Simulation summary

With HSE06+D3(BJ), we obtain for Sb2AlAs3 (space group P3m1) a calculated smallest direct gap of 0.293 eV.
Calculations on marcasite FeS2 (space group Pnnm) (-0.8% uniaxial strain along [001]) with GW (G0W0@PBE) (remark: doubtful: the k-points may have missed a band edge, or a crossing of bands) yield a calculated smallest direct gap of 1.276 eV.